At the r²SCAN level, Li3ScO3 (P-31m) shows a ΔHf of -2.60 eV/atom. At the r²SCAN+rVV10 level, Cu6ZnGe (P-6m2) shows a modulus of rigidity of 50 GPa and a tensile modulus of 136 GPa. According to vdW-DF-cx, monoclinic HfTaSe4 (hafnium tantalum selenide) (C2/m) has a ρ of 8.27 g cm⁻³, an E_hull (compound itself excluded from the hull) of 34 meV/atom and a Fermi-level density of states of 0.33 per eV per atom. According to r²SCAN+rVV10, orthorhombic Sc4InSe6 (scandium indium selenide) (Cmcm) has a modulus of rigidity of 33 GPa and a tensile modulus of 81 GPa.